{"compound": "hexagonal BaFe2H6 (10-11) surface", "space_group": "P6/mmm", "system": "thickness t = 6.2 Å", "method": "r2SCAN+rVV10", "highest spin moment of any atom [μ_B]": 2.699}
{"compound": "orthorhombic K2SiP2", "space_group": "Ibam", "system": "Na on the K site, site fraction 1/12", "method": "M08-HX", "calculated largest Eg near the Fermi energy [eV]": 3.698, "calculated energy of the lowest unoccupied state relative to the highest occupied state [eV]": 3.698}
{"compound": "hexagonal BaSr2Ag6", "space_group": "P6/mmm", "system": "neutral interstitial Ag, 27-atom simulation cell, with respect to the elemental phases", "method": "HSE06 hybrid DFT", "remark": "doubtful: it includes the strain energy of another functional's geometry", "formation enthalpy [eV]": 0.7}
{"compound": "monoclinic Hf2Sn3Se10", "space_group": "C2/m", "method": "HSE03", "DOS within ~0.4 eV of EF [states/eV per atom]": 0.151}
{"compound": "trigonal UCu2As2 (11-20) surface", "space_group": "P-3m1", "system": "thickness t = 8.0 Å", "method": "rVV10", "net spin moment [μB/atom]": 0.4}
{"compound": "monoclinic HfTa4CN3", "space_group": "Cm", "method": "DFT (PBEsol)", "formation energy per atom [eV per atom]": -1.1}
{"compound": "NiPdAuZn3", "space_group": "I4/mmm", "method": "SevenNet-0 (machine-learned potential)", "remark": "doubtful: it relaxed to a cell whose proportions differ from the given one's by over 8%", "formation energy per atom [eV per atom]": -0.4}
{"compound": "tetragonal SrAuBi2", "space_group": "P4/nmm", "method": "r2SCAN+SOC", "remark": "doubtful: it includes the strain energy of another functional's geometry", "formation energy per atom [eV per atom]": -0.5}
{"compound": "Ca2AgZn2P3", "space_group": "P63/mmc", "system": "S substituting for P (4-fold site), 1 in 18", "method": "DFT (PBEsol)", "substitutional energy [eV]": -0.2}
{"compound": "tetragonal TiAu2Al (110) surface", "space_group": "P4/mmm", "system": "thickness t = 6.5 Å", "method": "r2SCAN meta-GGA", "calculated Eg [eV]": 0.0}
{"compound": "tetragonal SrAgGe3 (100) surface", "space_group": "I4mm", "system": "thickness t = 6.8 Å", "method": "PBEsol+D3(BJ)", "remark": "doubtful: it includes the strain energy of another functional's geometry", "surface energy σ [J/m^2]": 1.0}
{"compound": "MgV2O2F6", "space_group": "C2", "method": "SOGGA", "highest spin moment of any atom [μ_B]": 1.042}
{"compound": "orthorhombic Zr6Bi2SbO6", "space_group": "Fmmm", "method": "MACE-MPA-0 (machine-learned potential)", "formation energy per atom [eV per atom]": -2.2}
{"compound": "VCo5", "space_group": "Cmmm", "system": "(010) surface, 10.5 Å film", "method": "DFT (PBEsol)", "remark": "doubtful", "surface energy σ [J/m^2]": 3.1}
{"compound": "AuGa", "space_group": "Pnma", "system": "Si substituting for Ga, 12.5% Si", "method": "TPSS", "DOS within ~0.4 eV of EF [states/eV per atom]": 0.270}
{"compound": "trigonal Mg2NiO3 (11-20) surface", "space_group": "P-3m1", "system": "thickness t = 8.9 Å", "method": "MS-PBEl", "E_vac − E_VBM [eV]": 4.0}